Relaxed structures from a DFT study of Sb substituting for Si at the coincidence interface of Pnma NiSi(010) with Ta-terminated WC-type TaN(0001)

They can include metastable forms and reference structures, such as a clean host or a free molecule. Learned potentials proposed many of the starting structures, and made any amorphous part.

A periodic cell (N57Ni72SbSi71Ta76), relaxed in r2SCAN with the first 58 atoms held:
277
Lattice="5.1101 5.5699 0 -15.3303 11.1397 0 -0.7997 1.3897 23.2833" pbc="T T T"
Ni -5.706 10.782 0.133
Si 3.203 4.311 0.188
Ni 1.537 6.147 0.25
Si -11.714 9.911 0.244
Ni -13.407 11.469 0.21
Si -9.02 13.521 0.212
Ni -1.057 0.913 0.331
Si 0.641 2.353 0.281
Si -1.726 4.547 0.31
Si -9.802 7.371 0.289
Si -7.123 8.72 0.261
Ni -8.191 11.133 0.304
Ni -10.764 12.067 0.304
Ni -5.947 6.6 0.428
Ni -0.877 6.773 0.406
Si -4.217 8.342 0.368
Si -1.801 9.191 0.352
Ni -3.2 11.145 0.428
Ni -3.438 6.082 0.469
Si 0.846 8.458 0.471
N -1.903 2.437 19.924
N 2.139 5.364 19.903
N 0.242 7.666 19.917
N -12.416 11.509 19.925
N -9.488 11.824 19.906
N -6.497 12.125 19.926
N -14.309 13.854 19.919
N -11.359 14.149 19.904
N -8.415 14.457 19.9
N -10.294 16.795 19.917
N -3.801 4.75 19.964
N -0.84 5.051 19.951
N -5.695 7.109 19.98
N -2.747 7.384 19.996
N -10.554 9.184 19.959
N -7.588 9.476 19.951
N -4.634 9.766 19.971
N -1.7 10.045 20.001
N -3.565 12.411 19.983
Ta 1.862 7.042 21.324
Ta -7.904 11.197 21.326
Ta -9.766 13.466 21.331
Ta -0.34 1.745 21.382
Ta 0.819 4.392 21.363
Ta -4.139 6.348 21.449
Ta -1.116 6.737 21.421
Ta -5.986 8.781 21.414
Ta -0.087 9.301 21.376
Ta -4.951 11.445 21.409
Ta -12.706 13.131 21.354
Ta -6.839 13.784 21.362
Ta -11.604 15.769 21.408
Ta -8.736 16.132 21.385
Ta -2.147 4.115 21.474
Ta -7.13 6.185 21.466
Ta -8.928 8.512 21.467
Ta -3.072 9.076 21.471
Ta -10.824 10.837 21.452
Ni -10.799 14.221 1.738
Si -9.954 16.37 1.742
Si -7.137 12.462 1.808
Si -12.505 12.715 1.821
Ni -0.775 3.146 1.941
Ni 1.779 3.717 1.888
Si 0.143 5.34 1.926
Si 2.621 7.22 1.944
Si -9.844 10.748 1.914
Ni -8.216 14.826 1.856
Ni -10.766 8.618 1.968
Ni -3.247 3.901 2.137
Si -4.977 5.383 2.099
Si -7.453 6.96 2.125
Ni -5.75 8.607 2.126
Si -2.354 7.16 2.153
Ni -0.653 8.703 2.224
Ni -8.221 9.205 2.197
Si -4.842 10.792 2.184
Ni -3.186 9.307 2.259
Ni -0.756 0.94 3.439
Si 3.49 4.315 3.439
Si 0.935 2.437 3.536
Ni -13.493 11.398 3.495
Ni -10.905 12.099 3.478
Si -9.216 13.598 3.49
Ni 1.802 5.865 3.605
Si -11.786 9.903 3.561
Ni -8.349 11.412 3.624
Si -1.591 4.412 3.692
Ni -0.728 6.57 3.744
Si -9.29 7.981 3.725
Ni -3.309 5.886 3.798
Si 0.967 8.079 3.768
Si -6.688 9.857 3.801
Ni -5.848 12.066 3.758
Ni -5.863 6.541 3.878
Si -4.206 8.059 3.858
Si -1.589 9.942 3.864
Ni -3.305 11.39 3.864
Si -12.528 12.68 5.145
Ni -10.86 14.207 5.135
Si -10.005 16.392 5.123
Ni -0.602 3.072 5.228
Ni 1.944 3.723 5.203
Si 2.834 7.136 5.22
Si -10.024 10.831 5.215
Ni -8.319 14.883 5.199
Si 0.283 5.249 5.309
Ni -10.904 8.637 5.317
Si -7.484 12.705 5.299
Ni -3.154 3.77 5.401
Si -2.31 7.146 5.444
Ni -8.356 9.297 5.358
Si -4.864 5.268 5.501
Si -7.464 7.125 5.507
Ni -0.609 8.647 5.46
Ni -3.212 9.303 5.513
Si -4.938 10.8 5.475
Ni -5.784 8.63 5.562
Ni -0.69 0.963 6.81
Ni -13.505 11.431 6.814
Si 0.958 2.501 6.915
Ni 1.932 5.851 6.902
Ni -8.509 11.442 6.93
Ni -10.989 12.109 6.874
Si -9.327 13.659 6.869
Si -11.782 15.419 6.869
Si -1.469 4.358 6.974
Ni -0.601 6.533 6.995
Si -9.392 8.013 7.022
Si -11.83 9.901 6.955
Ni -3.209 5.831 7.106
Si 1.08 8.041 7.07
Si -6.87 9.93 7.122
Ni -3.319 11.37 7.104
Ni -5.965 12.111 7.072
Ni -5.845 6.51 7.204
Si -4.139 8.02 7.197
Si -1.553 9.883 7.167
Si -10.019 16.45 8.44
Si -12.549 12.636 8.542
Ni -8.345 14.945 8.526
Ni -0.492 3.224 8.648
Ni 2.003 3.696 8.552
Si 2.999 7.047 8.591
Si -10.07 10.907 8.606
Si -7.679 12.74 8.616
Ni -10.841 14.205 8.592
Ni -3.009 3.721 8.678
Si 0.509 5.381 8.697
Si -2.084 6.976 8.702
Ni -5.923 8.672 8.718
Ni -8.503 9.218 8.664
Si -4.945 10.886 8.711
Si -4.785 5.185 8.794
Si -7.616 7.113 8.783
Ni -11.047 8.639 8.778
Ni -0.45 8.574 8.761
Ni -3.125 9.339 8.757
Ni -13.662 11.485 10.166
Ni -6.013 6.483 10.293
Ni -3.09 5.596 10.4
Ni 2.305 5.583 10.407
Ni -11.137 12.143 10.361
Si 0.84 2.606 10.481
Si -1.024 4.645 10.546
Si -9.783 7.654 10.507
Sb -4.241 7.95 10.494
Si -12.078 9.936 10.517
Ni -3.263 11.46 10.532
Ni -6.559 12.037 10.515
Si -12.077 14.549 10.495
Si -9.496 14.738 10.489
Ni -1.782 2.448 10.635
Si 4.503 6.015 10.594
Ni 0.161 6.637 10.572
Si -7.399 9.698 10.612
Si -1.449 9.99 10.643
Si -8.861 12.175 10.643
Ni -1.885 7.858 10.744
Si 1.128 8.774 10.663
Ni -9.756 9.933 10.695
Ni -5.202 10.094 10.759
Ta -12.738 13.174 12.636
Ta 0.723 4.396 12.657
Ta 1.796 6.987 12.702
Ta -13.797 10.526 12.69
Ta -9.756 13.483 12.73
Ta -6.717 13.816 12.669
Ta -11.652 15.832 12.732
Ta -0.358 1.761 12.793
Ta -2.312 4.081 12.762
Ta -7.035 6.121 12.778
Ta -4.104 6.402 12.806
Ta -1.187 6.626 12.78
Ta -8.835 8.522 12.782
Ta -5.984 8.764 12.79
Ta -3.056 9.163 12.775
Ta -0.128 9.322 12.796
Ta -10.805 10.912 12.769
Ta -7.837 11.174 12.781
Ta -4.904 11.497 12.782
N -1.951 2.409 14.195
N 1.019 2.727 14.177
N -3.857 4.756 14.248
N -0.882 5.028 14.208
N 2.091 5.354 14.165
N -8.636 6.837 14.242
N -2.766 7.407 14.225
N 0.187 7.661 14.204
N -10.511 9.193 14.187
N -7.54 9.48 14.241
N -4.643 9.78 14.231
N -12.428 11.512 14.164
N -9.44 11.822 14.215
N -6.479 12.134 14.207
N -11.368 14.152 14.158
N -8.362 14.46 14.164
N -10.275 16.791 14.187
N -5.694 7.108 14.255
N -1.694 10.054 14.251
Ta -0.331 1.738 15.62
Ta -2.223 4.071 15.639
Ta 0.743 4.372 15.596
Ta -1.15 6.709 15.645
Ta 1.813 7.008 15.61
Ta -8.923 8.499 15.65
Ta -10.812 10.841 15.623
Ta -7.845 11.143 15.639
Ta -12.703 13.176 15.588
Ta -9.736 13.48 15.606
Ta -6.771 13.782 15.606
Ta -11.628 15.81 15.604
Ta -8.664 16.113 15.6
Ta -7.054 6.144 15.674
Ta -4.103 6.425 15.67
Ta -5.971 8.786 15.665
Ta -3.028 9.068 15.664
Ta -0.074 9.348 15.659
Ta -4.892 11.431 15.655
N 2.094 5.35 17.044
N -12.427 11.518 17.047
N -14.307 13.861 17.046
N -11.354 14.154 17.038
N -8.389 14.457 17.043
N -10.274 16.788 17.049
N -1.939 2.423 17.063
N -3.827 4.761 17.099
N -0.866 5.053 17.075
N -5.704 7.114 17.114
N -2.754 7.404 17.107
N 0.206 7.693 17.079
N -10.542 9.182 17.069
N -7.58 9.472 17.09
N -4.624 9.76 17.104
N -1.677 10.044 17.113
N -9.467 11.816 17.059
N -6.502 12.12 17.071
N -3.546 12.406 17.104
Ta -0.326 1.744 18.496
Ta -2.207 4.082 18.534
Ta 0.753 4.377 18.497
Ta -1.137 6.715 18.532
Ta 1.83 7.015 18.49
Ta -8.934 8.498 18.542
Ta -5.977 8.78 18.546
Ta -0.061 9.352 18.535
Ta -10.822 10.835 18.516
Ta -7.86 11.134 18.503
Ta -4.9 11.426 18.537
Ta -12.703 13.177 18.484
Ta -9.748 13.477 18.479
Ta -6.784 13.778 18.504
Ta -11.625 15.815 18.491
Ta -8.667 16.111 18.494
Ta -7.056 6.139 18.564
Ta -4.095 6.423 18.559
Ta -3.02 9.065 18.564

A periodic cell (N57Ni72SbSi71Ta76), relaxed in r2SCAN with the first 58 atoms held:
277
Lattice="5.1101 5.5699 0 -15.3303 11.1397 0 -0.7997 1.3897 23.2833" pbc="T T T"
Ni -5.706 10.782 0.133
Si 3.203 4.311 0.188
Ni 1.537 6.147 0.25
Si -11.714 9.911 0.244
Ni -13.407 11.469 0.21
Si -9.02 13.521 0.212
Ni -1.057 0.913 0.331
Si 0.641 2.353 0.281
Si -1.726 4.547 0.31
Si -9.802 7.371 0.289
Si -7.123 8.72 0.261
Ni -8.191 11.133 0.304
Ni -10.764 12.067 0.304
Ni -5.947 6.6 0.428
Ni -0.877 6.773 0.406
Si -4.217 8.342 0.368
Si -1.801 9.191 0.352
Ni -3.2 11.145 0.428
Ni -3.438 6.082 0.469
Si 0.846 8.458 0.471
N -1.903 2.437 19.924
N 2.139 5.364 19.903
N 0.242 7.666 19.917
N -12.416 11.509 19.925
N -9.488 11.824 19.906
N -6.497 12.125 19.926
N -14.309 13.854 19.919
N -11.359 14.149 19.904
N -8.415 14.457 19.9
N -10.294 16.795 19.917
N -3.801 4.75 19.964
N -0.84 5.051 19.951
N -5.695 7.109 19.98
N -2.747 7.384 19.996
N -10.554 9.184 19.959
N -7.588 9.476 19.951
N -4.634 9.766 19.971
N -1.7 10.045 20.001
N -3.565 12.411 19.983
Ta 1.862 7.042 21.324
Ta -7.904 11.197 21.326
Ta -9.766 13.466 21.331
Ta -0.34 1.745 21.382
Ta 0.819 4.392 21.363
Ta -4.139 6.348 21.449
Ta -1.116 6.737 21.421
Ta -5.986 8.781 21.414
Ta -0.087 9.301 21.376
Ta -4.951 11.445 21.409
Ta -12.706 13.131 21.354
Ta -6.839 13.784 21.362
Ta -11.604 15.769 21.408
Ta -8.736 16.132 21.385
Ta -2.147 4.115 21.474
Ta -7.13 6.185 21.466
Ta -8.928 8.512 21.467
Ta -3.072 9.076 21.471
Ta -10.824 10.837 21.452
Ni -10.792 14.221 1.736
Si -9.947 16.367 1.738
Si -7.127 12.46 1.805
Si -12.498 12.717 1.819
Ni -0.773 3.151 1.941
Ni 1.782 3.722 1.888
Si 0.146 5.346 1.929
Si 2.622 7.224 1.944
Si -9.841 10.75 1.913
Ni -8.209 14.824 1.856
Ni -10.76 8.62 1.967
Ni -3.25 3.905 2.135
Si -4.986 5.383 2.096
Si -7.461 6.963 2.119
Si -2.361 7.167 2.148
Ni -5.754 8.611 2.121
Ni -0.659 8.706 2.22
Ni -8.221 9.206 2.196
Si -4.848 10.795 2.183
Ni -3.192 9.312 2.251
Ni -0.743 0.944 3.427
Si 3.5 4.319 3.435
Si 0.946 2.441 3.533
Ni -13.479 11.399 3.492
Ni -10.894 12.098 3.481
Si -9.203 13.594 3.489
Ni 1.808 5.874 3.61
Si -11.774 9.9 3.565
Ni -8.34 11.411 3.623
Si -1.593 4.426 3.688
Ni -0.741 6.582 3.741
Si -9.284 7.985 3.729
Ni -3.325 5.894 3.786
Si -4.222 8.071 3.849
Si 0.949 8.086 3.763
Si -6.687 9.854 3.802
Ni -5.844 12.065 3.762
Ni -5.878 6.549 3.867
Si -1.605 9.948 3.855
Ni -3.315 11.392 3.858
Si -12.513 12.687 5.138
Ni -10.843 14.205 5.13
Si -9.988 16.386 5.111
Ni -0.581 3.098 5.228
Ni 1.955 3.736 5.194
Si 2.864 7.19 5.173
Si -10 10.823 5.215
Ni -8.301 14.876 5.197
Si 0.274 5.271 5.31
Ni -10.887 8.63 5.323
Si -7.468 12.697 5.306
Ni -3.179 3.792 5.373
Si -2.355 7.17 5.418
Ni -8.342 9.286 5.374
Si -4.902 5.274 5.491
Si -7.474 7.106 5.519
Ni -0.644 8.674 5.463
Ni -3.23 9.311 5.52
Si -4.939 10.802 5.483
Ni -5.793 8.627 5.557
Ni -0.656 0.968 6.787
Ni 1.999 5.905 6.778
Ni -13.484 11.421 6.799
Si 0.999 2.487 6.898
Si -1.52 4.37 6.936
Ni -0.7 6.61 6.939
Ni -8.479 11.43 6.938
Ni -10.963 12.104 6.865
Si -9.306 13.654 6.869
Si -11.769 15.414 6.862
Si -9.375 8.006 7.043
Si -11.807 9.899 6.952
Ni -3.255 5.839 7.075
Si 1.047 8.086 7.059
Ni -5.949 12.095 7.089
Ni -5.862 6.506 7.199
Si -4.188 8.048 7.221
Si -6.846 9.889 7.165
Si -1.616 9.867 7.22
Ni -3.335 11.367 7.153
Si -10.003 16.45 8.428
Si -12.496 12.592 8.537
Ni -8.323 14.942 8.521
Ni -0.481 3.202 8.589
Ni 2.062 3.603 8.572
Si 3.064 7.097 8.568
Si -10.036 10.9 8.606
Si -7.652 12.736 8.623
Ni -10.815 14.211 8.598
Ni -3.014 3.749 8.665
Sb 0.548 5.504 8.746
Si -2.293 7.095 8.678
Ni -8.47 9.194 8.689
Si -4.819 5.207 8.801
Si -7.538 7.094 8.831
Ni -11.021 8.641 8.773
Ni -5.861 8.631 8.813
Ni -0.513 8.579 8.798
Si -4.979 10.885 8.759
Ni -3.24 9.295 8.895
Ni -13.624 11.466 10.153
Ni -3.23 5.656 10.408
Ni -5.879 6.524 10.423
Ni -11.097 12.139 10.364
Si 0.858 2.59 10.48
Ni 2.382 5.649 10.508
Si -9.765 7.668 10.5
Si -12.042 9.927 10.517
Ni -6.489 11.97 10.51
Si -12.048 14.545 10.52
Si -9.455 14.729 10.486
Ni -1.694 2.499 10.647
Si -1.163 4.765 10.637
Si 4.574 6.018 10.61
Si -4.255 7.952 10.594
Si -7.323 9.7 10.615
Si -1.482 9.98 10.616
Ni -3.22 11.494 10.569
Si -8.808 12.175 10.644
Si -3.888 3.259 10.67
Ni -9.714 9.944 10.699
Ni 0.164 6.795 10.777
Ni -2.049 7.83 10.767
Ni -5.064 9.974 10.764
Ta -12.729 13.175 12.644
Ta 0.723 4.403 12.658
Ta 1.815 6.998 12.737
Ta -13.803 10.533 12.689
Ta -9.754 13.48 12.723
Ta -6.713 13.802 12.662
Ta -11.64 15.837 12.749
Ta -0.348 1.772 12.813
Ta -2.321 4.078 12.8
Ta -7.034 6.105 12.785
Ta -4.12 6.418 12.777
Ta -1.225 6.635 12.818
Ta -8.823 8.508 12.776
Ta -5.971 8.746 12.773
Ta -3.08 9.148 12.754
Ta -0.131 9.301 12.772
Ta -10.806 10.903 12.769
Ta -7.835 11.161 12.784
Ta -4.906 11.48 12.771
N -1.943 2.41 14.223
N 1.023 2.731 14.185
N -3.87 4.757 14.245
N -0.882 5.033 14.226
N 2.093 5.356 14.175
N -8.64 6.83 14.237
N -5.694 7.103 14.246
N -2.78 7.415 14.226
N 0.183 7.661 14.216
N -10.509 9.186 14.181
N -7.54 9.472 14.238
N -4.647 9.772 14.222
N -1.698 10.043 14.242
N -12.425 11.509 14.165
N -9.439 11.819 14.211
N -6.479 12.127 14.205
N -11.366 14.152 14.164
N -8.363 14.458 14.157
N -10.269 16.793 14.2
Ta -0.328 1.739 15.632
Ta 0.744 4.374 15.602
Ta 1.812 7.009 15.624
Ta -8.924 8.494 15.645
Ta -10.811 10.838 15.621
Ta -7.845 11.139 15.637
Ta -4.894 11.427 15.65
Ta -12.7 13.176 15.592
Ta -9.734 13.478 15.605
Ta -6.77 13.778 15.601
Ta -11.626 15.809 15.611
Ta -8.661 16.111 15.601
Ta -2.227 4.074 15.653
Ta -7.057 6.139 15.67
Ta -4.108 6.424 15.664
Ta -1.155 6.711 15.657
Ta -5.975 8.782 15.66
Ta -3.032 9.068 15.66
Ta -0.078 9.348 15.655
N -12.425 11.516 17.047
N -11.351 14.152 17.041
N -8.387 14.455 17.042
N -1.938 2.424 17.072
N -3.831 4.761 17.099
N -0.866 5.054 17.083
N 2.095 5.349 17.05
N -5.707 7.113 17.111
N -2.758 7.405 17.108
N 0.204 7.695 17.084
N -10.542 9.18 17.067
N -7.582 9.469 17.087
N -4.627 9.758 17.101
N -1.679 10.043 17.111
N -9.466 11.814 17.058
N -6.502 12.117 17.069
N -3.548 12.403 17.102
N -14.305 13.862 17.051
N -10.271 16.787 17.054
Ta -0.326 1.744 18.5
Ta -2.208 4.083 18.538
Ta 0.753 4.377 18.5
Ta -1.139 6.715 18.536
Ta 1.83 7.015 18.494
Ta -8.935 8.496 18.541
Ta -5.979 8.779 18.544
Ta -0.063 9.353 18.535
Ta -10.821 10.834 18.515
Ta -7.86 11.132 18.502
Ta -4.901 11.425 18.535
Ta -12.702 13.176 18.485
Ta -9.746 13.476 18.479
Ta -6.783 13.776 18.503
Ta -11.624 15.814 18.494
Ta -8.666 16.11 18.494
Ta -7.057 6.139 18.562
Ta -4.097 6.423 18.558
Ta -3.022 9.065 18.562

A periodic cell (N57Ni72SbSi71Ta76), relaxed in r2SCAN with the first 58 atoms held:
277
Lattice="5.1101 5.5699 0 -15.3303 11.1397 0 -0.7997 1.3897 23.2833" pbc="T T T"
Ni -5.706 10.782 0.133
Si 3.203 4.311 0.188
Ni 1.537 6.147 0.25
Si -11.714 9.911 0.244
Ni -13.407 11.469 0.21
Si -9.02 13.521 0.212
Ni -1.057 0.913 0.331
Si 0.641 2.353 0.281
Si -1.726 4.547 0.31
Si -9.802 7.371 0.289
Si -7.123 8.72 0.261
Ni -8.191 11.133 0.304
Ni -10.764 12.067 0.304
Ni -5.947 6.6 0.428
Ni -0.877 6.773 0.406
Si -4.217 8.342 0.368
Si -1.801 9.191 0.352
Ni -3.2 11.145 0.428
Ni -3.438 6.082 0.469
Si 0.846 8.458 0.471
N -1.903 2.437 19.924
N 2.139 5.364 19.903
N 0.242 7.666 19.917
N -12.416 11.509 19.925
N -9.488 11.824 19.906
N -6.497 12.125 19.926
N -14.309 13.854 19.919
N -11.359 14.149 19.904
N -8.415 14.457 19.9
N -10.294 16.795 19.917
N -3.801 4.75 19.964
N -0.84 5.051 19.951
N -5.695 7.109 19.98
N -2.747 7.384 19.996
N -10.554 9.184 19.959
N -7.588 9.476 19.951
N -4.634 9.766 19.971
N -1.7 10.045 20.001
N -3.565 12.411 19.983
Ta 1.862 7.042 21.324
Ta -7.904 11.197 21.326
Ta -9.766 13.466 21.331
Ta -0.34 1.745 21.382
Ta 0.819 4.392 21.363
Ta -4.139 6.348 21.449
Ta -1.116 6.737 21.421
Ta -5.986 8.781 21.414
Ta -0.087 9.301 21.376
Ta -4.951 11.445 21.409
Ta -12.706 13.131 21.354
Ta -6.839 13.784 21.362
Ta -11.604 15.769 21.408
Ta -8.736 16.132 21.385
Ta -2.147 4.115 21.474
Ta -7.13 6.185 21.466
Ta -8.928 8.512 21.467
Ta -3.072 9.076 21.471
Ta -10.824 10.837 21.452
Ni -10.804 14.227 1.738
Si -9.959 16.379 1.747
Si -7.128 12.467 1.797
Si -12.511 12.723 1.817
Ni -8.221 14.838 1.849
Ni -0.776 3.148 1.943
Ni 1.776 3.724 1.89
Si 0.14 5.344 1.929
Si 2.619 7.218 1.948
Si -9.849 10.753 1.91
Ni -10.767 8.624 1.965
Ni -3.244 3.898 2.139
Si -4.972 5.379 2.095
Si -7.443 6.966 2.123
Ni -5.742 8.61 2.121
Si -2.35 7.157 2.155
Ni -0.649 8.7 2.221
Ni -8.216 9.215 2.194
Si -4.831 10.794 2.182
Ni -3.177 9.306 2.256
Ni -0.761 0.948 3.447
Si 3.484 4.322 3.445
Si 0.928 2.451 3.545
Si -11.793 9.924 3.549
Ni -13.499 11.414 3.498
Ni -10.911 12.116 3.47
Si -9.226 13.617 3.481
Ni 1.797 5.87 3.614
Ni -8.347 11.427 3.598
Si -1.589 4.411 3.7
Si -9.285 7.983 3.707
Ni -3.305 5.883 3.803
Ni -0.729 6.57 3.75
Si 0.963 8.082 3.776
Si -6.672 9.873 3.784
Ni -5.844 12.075 3.756
Ni -5.846 6.54 3.87
Si -4.191 8.06 3.855
Si -1.58 9.934 3.867
Ni -3.289 11.392 3.854
Ni -10.865 14.221 5.14
Si -10.011 16.408 5.131
Ni -0.607 3.081 5.243
Ni 1.935 3.736 5.216
Si 2.827 7.137 5.237
Si -10.022 10.857 5.204
Si -12.529 12.692 5.151
Ni -8.324 14.903 5.195
Si 0.277 5.27 5.336
Ni -10.906 8.666 5.289
Ni -8.351 9.329 5.306
Si -7.516 12.737 5.256
Ni -3.155 3.762 5.413
Si -4.864 5.252 5.495
Si -2.305 7.138 5.455
Si -7.441 7.169 5.46
Ni -0.611 8.642 5.479
Ni -3.197 9.295 5.523
Si -4.912 10.798 5.45
Ni -5.752 8.642 5.557
Ni -0.692 0.972 6.821
Ni -13.502 11.441 6.823
Si 0.955 2.512 6.929
Ni 1.923 5.865 6.933
Si -11.821 9.92 6.943
Ni -8.497 11.458 6.925
Ni -10.98 12.123 6.879
Ni -6.007 12.193 6.918
Si -9.323 13.677 6.87
Si -11.789 15.43 6.881
Si -1.472 4.366 6.984
Ni -0.619 6.544 7.046
Si -9.366 8.058 6.982
Ni -3.222 11.413 7.02
Ni -3.219 5.817 7.1
Si 1.059 8.059 7.11
Si -6.921 9.86 7.101
Ni -5.825 6.503 7.18
Si -4.124 8 7.223
Si -1.569 9.858 7.203
Si -10.016 16.45 8.445
Ni -8.328 14.955 8.53
Ni 1.997 3.709 8.57
Si 3.003 7.071 8.604
Si -10.04 10.908 8.598
Si -12.549 12.647 8.551
Si -7.667 12.754 8.621
Ni -10.838 14.21 8.597
Ni -0.49 3.246 8.662
Ni -3.009 3.753 8.699
Si 0.499 5.395 8.739
Si -2.17 6.984 8.748
Ni -8.472 9.189 8.686
Sb -4.94 10.988 8.737
Si -4.809 5.225 8.816
Si -7.505 7.095 8.805
Ni -5.852 8.599 8.785
Ni -0.493 8.593 8.813
Ni -11.025 8.663 8.753
Ni -3.131 9.183 8.902
Ni -13.654 11.482 10.172
Ni -3.214 5.639 10.436
Ni 2.284 5.607 10.416
Ni -5.869 6.529 10.438
Ni -11.12 12.148 10.357
Si 0.856 2.584 10.472
Si -1.128 4.715 10.522
Si -12.056 9.937 10.517
Si -12.074 14.564 10.499
Si -9.484 14.731 10.489
Ni -1.748 2.469 10.645
Si 4.497 6.006 10.592
Ni 0.12 6.678 10.585
Si -9.846 7.717 10.565
Si -4.221 7.926 10.594
Si -7.343 9.667 10.633
Si -1.494 10.001 10.628
Ni -3.211 11.59 10.632
Ni -6.542 11.964 10.574
Si -8.839 12.188 10.649
Si 1.155 8.764 10.666
Ni -9.72 9.973 10.689
Ni -2.021 7.843 10.796
Ni -5.071 9.925 10.842
Ta -12.735 13.172 12.634
Ta 0.719 4.398 12.652
Ta 1.794 6.987 12.703
Ta -13.795 10.522 12.692
Ta -9.757 13.48 12.733
Ta -6.721 13.799 12.678
Ta -11.652 15.831 12.735
Ta -0.353 1.759 12.791
Ta -2.308 4.078 12.765
Ta -7.027 6.106 12.808
Ta -4.102 6.418 12.787
Ta -1.19 6.629 12.787
Ta -8.819 8.501 12.784
Ta -5.967 8.735 12.794
Ta -3.071 9.147 12.769
Ta -0.128 9.323 12.78
Ta -10.805 10.904 12.77
Ta -7.845 11.154 12.793
Ta -4.905 11.478 12.794
N -1.949 2.406 14.195
N 1.019 2.726 14.173
N -3.857 4.755 14.241
N -0.881 5.028 14.209
N 2.087 5.352 14.161
N -2.768 7.41 14.224
N 0.186 7.663 14.201
N -10.512 9.183 14.186
N -7.54 9.47 14.248
N -4.643 9.769 14.237
N -12.428 11.509 14.164
N -9.443 11.817 14.218
N -6.483 12.124 14.214
N -11.369 14.149 14.16
N -8.365 14.455 14.166
N -10.274 16.788 14.188
N -8.637 6.825 14.25
N -5.687 7.099 14.264
N -1.695 10.041 14.257
Ta -0.331 1.736 15.62
Ta -2.224 4.07 15.638
Ta 0.742 4.37 15.594
Ta -1.15 6.708 15.646
Ta 1.813 7.006 15.61
Ta -10.813 10.837 15.623
Ta -7.847 11.137 15.643
Ta -12.703 13.174 15.588
Ta -9.738 13.477 15.608
Ta -6.772 13.777 15.608
Ta -11.629 15.808 15.604
Ta -8.664 16.11 15.601
Ta -7.054 6.137 15.682
Ta -4.101 6.421 15.668
Ta -8.925 8.493 15.652
Ta -5.973 8.779 15.671
Ta -3.028 9.064 15.666
Ta -0.073 9.346 15.654
Ta -4.893 11.425 15.66
N 2.094 5.348 17.043
N -12.427 11.516 17.047
N -14.307 13.86 17.045
N -11.354 14.152 17.038
N -8.39 14.455 17.044
N -10.274 16.786 17.049
N -1.939 2.421 17.062
N -3.827 4.758 17.098
N -0.865 5.052 17.075
N -5.703 7.11 17.117
N -2.753 7.401 17.108
N 0.207 7.692 17.078
N -10.543 9.179 17.07
N -7.582 9.468 17.093
N -4.624 9.756 17.108
N -1.675 10.039 17.116
N -9.469 11.814 17.06
N -6.504 12.116 17.074
N -3.547 12.402 17.108
Ta -0.327 1.743 18.496
Ta -2.207 4.081 18.533
Ta 0.753 4.377 18.497
Ta -1.137 6.713 18.532
Ta 1.831 7.014 18.489
Ta -8.935 8.496 18.544
Ta -5.978 8.778 18.548
Ta -0.061 9.351 18.534
Ta -10.823 10.834 18.516
Ta -7.861 11.132 18.505
Ta -4.901 11.424 18.539
Ta -12.703 13.176 18.484
Ta -9.748 13.476 18.48
Ta -6.784 13.776 18.505
Ta -11.626 15.814 18.491
Ta -8.668 16.111 18.494
Ta -7.055 6.137 18.566
Ta -4.095 6.421 18.558
Ta -3.02 9.063 18.565
